Calculated properties

- Al5HfRh2 in No. 139: DFT (PBEsol) elastic stiffness coefficient c33 210.8 GPa, elastic stiffness coefficient c44 94.99 GPa, ν_VRH 0.239, longitudinal wave velocity of the polycrystalline aggregate 5.932 km s⁻¹, transverse wave speed c_T in a polycrystalline solid 3.474 km s⁻¹, Debye temperature (elastic) 463.1 K
- Mn2MoSi in No. 12: hybrid DFT (HSE06) elastic stiffness coefficient c33 541.9 GPa, elastic stiffness coefficient c44 167.8 GPa, ν_VRH 0.252, longitudinal wave velocity of the polycrystalline aggregate 7.847 km s⁻¹, transverse wave speed c_T in a polycrystalline solid 4.521 km s⁻¹, Debye temperature (elastic) 658.2 K